r2SCAN ΔSCF on r2SCAN+rVV10 geometries predicts that an N atom (in C2H6N; bonded to 2 C, and to Ge of the surface) of the adsorbed product of the step SiH(NMe2)3 → SiH(NMe2)2* + NMe2* on clean Ge(100)-p(2×2) with buckled dimers (coverage = 0.78/nm2) (remark: not checked against measurements; the product may have lower forms) has a core-level N 1s binding-energy shift (relative to N bonded to 2 C and Si in gaseous SiH(NMe2)3) of -1.28 eV, an initial-state part of the N 1s shift (relative to N bonded to 2 C and Si in gaseous SiH(NMe2)3) of 0.95 eV and a final-state (screening) part of the N 1s shift (relative to N bonded to 2 C and Si in gaseous SiH(NMe2)3) of -2.23 eV.
r2SCAN ΔSCF on HSE06 geometries gives an N atom (bonded to 3 Ga at 1.87 to 2.00 Å and 1 Al at 1.94 Å; 3.2 Å from the defect's centre; 1.0 Å into the Al0.25Ga0.75N from the interface at the Ga face (0001) of GaN) at an N vacancy (charge +3; 1.6 Å into the GaN from the interface at the Ga face (0001) of GaN) in a stack of pseudomorphic Al0.25Ga0.75N on GaN(0001) (remark: atoms' shifts narrowly missed their lab check; one small model of the interface; the alloy is an ordered stand-in; includes this model's interface dipole) a core-level N 1s binding-energy shift (relative to the mean line inside the GaN without the defect) of 1.33 eV.
r2SCAN ΔSCF on r2SCAN+rVV10 geometries predicts that an N atom (bonded to 2 N, and to Hf of the surface) of intact adsorbed benzotriazole on surface-fluorinated (1̄11)-oriented monoclinic HfO₂ (fluorine areal density 18.3 nm⁻²) (coverage = 0.76/nm2) (remark: not checked against measurements; the surface is metastable, as it has a lower form; a bond of the surface opens) has a core-level N 1s binding-energy shift (relative to N bonded to 2 N in gaseous benzotriazole) of 1.83 eV, an initial-state part of the N 1s shift (relative to N bonded to 2 N in gaseous benzotriazole) of 3.25 eV and a final-state (screening) part of the N 1s shift (relative to N bonded to 2 N in gaseous benzotriazole) of -1.42 eV.
HSE06 ΔSCF on r2SCAN+rVV10 geometries gives an N atom (in C9H17N2O3Zr; bonded to 2 C and Zr, and to Zr of the surface; one of 2 alike) of the adsorbed product of the step O-Zr(C5H5)(NMe2)2* + O3 → O-Zr(NMe2)2(C5H5O3)* (earlier: ZrCp(NMe2)3 binds at O-H and loses NMe2 as HNMe2) on monoclinic ZrO₂(1̄11) hydroxylated to 4.5 bridged OH groups/nm² (coverage = 0.75/nm2) (remark: not checked against measurements; the product may have lower forms) a core-level N 1s binding-energy shift (relative to N bonded to 2 C and Zr in gaseous ZrCp(NMe2)3, a mean over 3 such atoms) of -0.13 eV.
r2SCAN ΔSCF on r2SCAN+rVV10 geometries predicts that an N atom (in C6H14N; bonded to 2 C, and to Ti of the surface) of the adsorbed product of the step SiH3* → SiH2* + H* (earlier: SiH3(NiPr2) dissociates at its bond to NiPr2) on bare anatase TiO2(101) (coverage 0.86 per nm²) (remark: not checked against measurements; the product may have lower forms) has a core-level N 1s binding-energy shift (relative to N bonded to 2 C and Si in gaseous SiH3(NiPr2)) of -0.99 eV, an initial-state part of the N 1s shift (relative to N bonded to 2 C and Si in gaseous SiH3(NiPr2)) of 1.15 eV and a final-state (screening) part of the N 1s shift (relative to N bonded to 2 C and Si in gaseous SiH3(NiPr2)) of -2.14 eV.
r2SCAN ΔSCF on HSE06 geometries predicts that an N atom (bonded to 3 Si at 1.64 to 1.70 Å; 4.6 Å from the defect's centre; 3.7 Å into the amorphous Si3N4 from the interface at the N face (000-1) of Al0.25Ga0.75N) at an N vacancy (charge +1; 0.8 Å into the Al0.25Ga0.75N from the interface at the N face (000-1) of Al0.25Ga0.75N) in a stack of Al₀.₂₅Ga₀.₇₅N with Si₃N₄ films on its polar faces (remark: atoms' shifts narrowly missed their lab check; one small model of the interface; includes this model's interface dipole) has a core-level N 1s binding-energy shift (relative to the mean line inside the Al0.25Ga0.75N without the defect) of 0.05 eV.
PBEsol ΔSCF on r2SCAN+rVV10 geometries gives an N atom (bonded to 2 H, and to Ti of the surface) of intact adsorbed NH2 on TiN(111), with a full layer of NH in the places of the next N (coverage 1.08 per nm²) (remark: not checked against measurements; an idealized termination; at best metastable, as a reacted form is lower; a bond of the surface opens; the hole is probably overscreened in this small cell) a core-level N 1s binding-energy shift (relative to N bonded to 3 H in gaseous NH3, after adding the adsorbate-free surface's work function) of -4.22 eV.
HSE06 ΔSCF on r2SCAN+rVV10 geometries gives an N atom (in a molecule with no bond to the surface; bonded to H and 2 Si) of intact adsorbed SiMe3(NHSiMe3) on amorphous Si3N4 with 4.3 NH2 and 4.3 NH per nm² (coverage 0.86 per nm²) (remark: not checked against measurements; one small patch, and a learned potential made the glass; the surface is metastable, as it has a lower form) a core-level N 1s binding-energy shift (relative to N bonded to H and 2 Si in gaseous SiMe3(NHSiMe3)) of -1.64 eV.
PBEsol ΔSCF on HSE06 geometries gives an N atom (bonded to 3 Si at 1.78 to 1.80 Å; 2.8 Å from the defect's centre; 1.0 Å into the 4H-SiC from the interface at the C face (000-1) of 4H-SiC) at interstitial H (charge -1; 0.5 Å into the amorphous SiO2 from the interface at the C face (000-1) of 4H-SiC) in a stack of SiO₂ (nitrided) on SiC (4H polytype, polar planes) (remark: atoms' shifts narrowly missed their lab check; one small model of the interface; its carriers may lie in a trap of the stack's own; the H stays a proton, with its electrons on the stack's own atoms) a core-level N 1s binding-energy shift (relative to the same atom without the defect) of -0.57 eV, an initial-state part of the N 1s shift (relative to the same atom without the defect) of -0.59 eV and a final-state (screening) part of the N 1s shift (relative to the same atom without the defect) of 0.02 eV.
r2SCAN ΔSCF on r2SCAN+rVV10 geometries gives an N atom (in H3N2; bonded to 2 H and N, and to Al of the surface; donating an H bond to N) of the adsorbed product of the step N2H4 → NHNH2* + H* (N2H4 dissociates at a bond to H) on clean AlN(101̄0) slab (coverage = 1.08/nm2) (remark: not checked against measurements; the product may have lower forms) a core-level N 1s binding-energy shift (relative to N bonded to 2 H and N in gaseous N2H4) of -0.23 eV, an initial-state part of the N 1s shift (relative to N bonded to 2 H and N in gaseous N2H4) of 1.89 eV and a final-state (screening) part of the N 1s shift (relative to N bonded to 2 H and N in gaseous N2H4) of -2.12 eV.
r2SCAN ΔSCF gives In on Ga's site next to interstitial F in wurtzite GaN (P63mc) (charge -1, atom: N with 3 Ga at 1.87 to 1.99 Å, 1 In at 2.13 Å and 1 F at 2.33 Å, 2.1 Å from the defect) (remark: such values missed their lab check) a core-level N 1s binding-energy shift (relative to the perfect crystal) of -0.96 eV, an initial-state part of the N 1s shift (relative to the perfect crystal) of -0.90 eV and a final-state (screening) part of the N 1s shift (relative to the perfect crystal) of -0.06 eV.
r2SCAN ΔSCF gives Si on B's site next to a vacancy of B in BN (F-43m) (charge -2, atom: N with 3 B at 1.46 Å, 1.7 Å from the defect) (remark: such values missed their lab check) a core-level N 1s binding-energy shift (relative to the perfect crystal) of -3.72 eV, an initial-state part of the N 1s shift (relative to the perfect crystal) of -3.93 eV and a final-state (screening) part of the N 1s shift (relative to the perfect crystal) of 0.21 eV.
r2SCAN ΔSCF on r2SCAN+rVV10 geometries predicts that an N atom (bonded to H and 2 C, and to Ru of the surface) of intact adsorbed HNEtMe on clean Ru(0001) surface (coverage = 0.99/nm2) (remark: not checked against measurements) has a core-level N 1s binding-energy shift (relative to N bonded to H and 2 C in gaseous HNEtMe, after adding the adsorbate-free surface's work function) of 0.13 eV, an initial-state part of the N 1s shift (relative to N bonded to H and 2 C in gaseous HNEtMe, after adding the adsorbate-free surface's work function) of 3.14 eV and a final-state (screening) part of the N 1s shift (relative to N bonded to H and 2 C in gaseous HNEtMe, after adding the adsorbate-free surface's work function) of -3.01 eV.
HSE06 ΔSCF on r2SCAN+rVV10 geometries gives an N atom (in a molecule with no bond to the surface; bonded to H and 2 C; accepting an H bond from O) of intact adsorbed HNEtMe on amorphous SiO₂ with 4.1 OH groups/nm² (coverage = 0.69/nm2) (remark: not checked against measurements; one small patch, and a learned potential made the glass; the surface is metastable, as it has a lower form; at best metastable, as a reacted form is lower) a core-level N 1s binding-energy shift (relative to N bonded to H and 2 C in gaseous HNEtMe) of 0.70 eV.
PBEsol ΔSCF on r2SCAN+rVV10 geometries predicts that an N atom (bonded to 2 C and Ta, and to Ta of the surface; N-C 1.47 Å, N-Ta 2.49 Å, N-surface Ta 2.23 Å) of intact adsorbed Ta(NMe2)5 on bare, distorted (100) surface of cubic TaN (coverage = 0.65/nm2) (remark: not checked against measurements; the thin slab distorts; the surface is metastable, as it has a lower form; partly dissociated, with a bond stretched by over 18%; the slab is probably too thin, so it may be 0.4 eV off) has a core-level N 1s binding-energy shift (relative to N bonded to 2 C and Ta in gaseous Ta(NMe2)5, a mean over 5 such atoms, after adding the adsorbate-free surface's work function) of -0.64 eV.
r2SCAN ΔSCF on r2SCAN+rVV10 geometries predicts that an N atom (in C2H6N; bonded to 2 C, and to Ir of the surface) of the adsorbed product of the step Ta(NMe2)5 → Ta(NMe2)4* + NMe2* on bare Ir(111) (coverage 0.98 per nm²) (remark: not checked against measurements; the product may have lower forms) has a core-level N 1s binding-energy shift (relative to N bonded to 2 C and Ta in gaseous Ta(NMe2)5, a mean over 5 such atoms, after adding the adsorbate-free surface's work function) of 0.16 eV, an initial-state part of the N 1s shift (relative to N bonded to 2 C and Ta in gaseous Ta(NMe2)5, a mean over 5 such atoms, after adding the adsorbate-free surface's work function) of 3.15 eV and a final-state (screening) part of the N 1s shift (relative to N bonded to 2 C and Ta in gaseous Ta(NMe2)5, a mean over 5 such atoms, after adding the adsorbate-free surface's work function) of -2.99 eV.
r2SCAN ΔSCF on HSE06 geometries predicts that an N atom (bonded to 1 Si at 1.78 Å and 3 Ga at 1.89 to 1.99 Å; 1.9 Å from the defect's centre; 0.9 Å into the GaN from the interface) at a Ga dangling bond (backed by three N) (charge +1; 1.0 Å into the GaN from the interface) in a stack of SiO₂ film on the GaN(11̄00) substrate (remark: atoms' shifts narrowly missed their lab check; one small model of the interface) has a core-level N 1s binding-energy shift (relative to the same atom without the defect) of 1.08 eV.
HSE06 ΔSCF on r2SCAN+rVV10 geometries predicts that an N atom (bonded to 2 H and C, and to Al of the surface) of intact adsorbed EtNH2 on amorphous Al₂O₃ with 7.2 OH groups/nm² (coverage = 0.90/nm2) (remark: not checked against measurements; one small patch, and a learned potential made the glass; the surface is metastable, as it has a lower form) has a core-level N 1s binding-energy shift (relative to N bonded to 2 H and C in gaseous EtNH2) of 1.18 eV.
r2SCAN ΔSCF on r2SCAN+rVV10 geometries gives an N atom (in FN; bonded to F, and to 4 Cu of the surface) of reacted NF3 (split into FN (on Cu) and 2 × F (on Cu)) on clean Cu(100) surface (coverage = 0.99/nm2) (remark: not checked against measurements; other products may be lower) a core-level N 1s binding-energy shift (relative to N bonded to 3 F in gaseous NF3, after adding the adsorbate-free surface's work function) of -11.35 eV, an initial-state part of the N 1s shift (relative to N bonded to 3 F in gaseous NF3, after adding the adsorbate-free surface's work function) of -5.72 eV and a final-state (screening) part of the N 1s shift (relative to N bonded to 3 F in gaseous NF3, after adding the adsorbate-free surface's work function) of -5.63 eV.
r2SCAN ΔSCF on r2SCAN+rVV10 geometries predicts that an N atom (in C2H6NSi; bonded to 2 C and Si) of reacted SiH3(NMe2) (split into C2H6NSi (on Mo) and 3 × H (on Mo)) on bare Mo(110) (coverage 0.89 per nm²) (remark: not checked against measurements; other products may be lower) has a core-level N 1s binding-energy shift (relative to N bonded to 2 C and Si in gaseous SiH3(NMe2), after adding the adsorbate-free surface's work function) of -1.37 eV, an initial-state part of the N 1s shift (relative to N bonded to 2 C and Si in gaseous SiH3(NMe2), after adding the adsorbate-free surface's work function) of 1.16 eV and a final-state (screening) part of the N 1s shift (relative to N bonded to 2 C and Si in gaseous SiH3(NMe2), after adding the adsorbate-free surface's work function) of -2.53 eV.
r2SCAN ΔSCF on r2SCAN+rVV10 geometries predicts that an N atom (in C12H33N4Zr; bonded to H, 2 C and Zr) of reacted Zr(NEtMe)4 (turned into C12H33N4Zr (with H from the slab, on Ga and O)) on amorphous InGaZnO₄ with 6.9 OH groups/nm² (coverage = 0.43/nm2) (remark: not checked against measurements; one small patch, and a learned potential made the glass; the surface is metastable, as it has a lower form; other products may be lower) has a core-level N 1s binding-energy shift (relative to N bonded to 2 C and Zr in gaseous Zr(NEtMe)4) of 1.68 eV, an initial-state part of the N 1s shift (relative to N bonded to 2 C and Zr in gaseous Zr(NEtMe)4) of 1.81 eV and a final-state (screening) part of the N 1s shift (relative to N bonded to 2 C and Zr in gaseous Zr(NEtMe)4) of -0.13 eV.
PBEsol ΔSCF on HSE06 geometries gives an N atom (bonded to 3 Si at 1.68 to 1.81 Å; 2.8 Å from the defect's centre; 5.1 Å into the amorphous Si3N4 from the interface at the Ga face (0001) of GaN) at an N dangling bond (backed by two Si) (charge -1; 3.2 Å into the amorphous Si3N4 from the interface at the Ga face (0001) of GaN) in a stack of GaN with Si₃N₄ films on its polar faces (remark: atoms' shifts narrowly missed their lab check; one small model of the interface; the defect has rebonded away from its first site; includes this model's interface dipole) a core-level N 1s binding-energy shift (relative to the mean line inside the GaN without the defect) of -0.21 eV, an initial-state part of the N 1s shift (relative to the mean line inside the GaN without the defect) of -0.96 eV and a final-state (screening) part of the N 1s shift (relative to the mean line inside the GaN without the defect) of 0.75 eV.
PBEsol ΔSCF on r2SCAN geometries gives a silicon–nitrogen defect pair (SiAl–NO) in rhombohedral LAO (R3̄c, No. 167) (charge 0, atom: N with 1 Si at 1.79 Å, 1 Al at 1.95 Å and 4 La at 2.52 to 2.77 Å, part of the defect) (remark: such values missed their lab check) a core-level N 1s binding-energy shift (relative to N on O's site at charge -1) of 0.52 eV.
LAK ΔSCF on r2SCAN geometries predicts that an N atom (bonded to 5 Ta at 2.18 to 2.29 Å; 3.2 Å from the defect's centre; in the electrode's outer plane) at N on O's site (2.1 Å into the amorphous HfO2 from the electrode's outer plane) in a stack of amorphous HfO₂ layer between (001)-oriented TaN electrodes with an additional 4.8 oxygen atoms per square nanometre (remark: atoms' shifts narrowly missed their lab check; one small model of the interface; the stack has a lower, rebuilt form; includes a wider rearrangement of the stack) has a core-level N 1s binding-energy shift (relative to the same atom without the defect) of 0.47 eV.
HSE06 ΔSCF on r2SCAN geometries predicts that a nitrogen–boron defect pair (NO–BMg) in rock-salt magnesia (charge 0, atom: N with 1 B at 1.41 Å and 5 Mg at 2.12 to 2.28 Å, part of the defect) (remark: such values missed their lab check) has a core-level N 1s binding-energy shift (relative to N on O's site at charge -1) of 2.42 eV.
PBEsol ΔSCF on r2SCAN geometries predicts that vanadium incorporated on the silicon sublattice in sinoite (disilicon dinitride oxide) (charge +1, atom: N with 2 Si at 1.76 Å and 1 V at 1.77 Å, 1.8 Å from the defect) (remark: such values missed their lab check) has a core-level N 1s binding-energy shift (relative to the perfect crystal) of 0.80 eV.
PBEsol ΔSCF on HSE06 geometries predicts that an N atom (bonded to 3 Si at 1.71 to 1.79 Å; 4.9 Å from the defect's centre; 0.2 Å into the amorphous Si3N4 from the interface) at interstitial H (charge -1; 0.8 Å into the Si from the interface) in a stack of Si₃N₄ film on the Si(001) substrate (remark: atoms' shifts narrowly missed their lab check; one small model of the interface) has a core-level N 1s binding-energy shift (relative to the mean line inside the amorphous Si3N4 without the defect) of -0.67 eV, an initial-state part of the N 1s shift (relative to the mean line inside the amorphous Si3N4 without the defect) of -0.31 eV and a final-state (screening) part of the N 1s shift (relative to the mean line inside the amorphous Si3N4 without the defect) of -0.36 eV.